DFT results

perovskite YRuO$_3$ | vdW-DF-C09 | magnetization M 0.11 Bohr magnetons per atom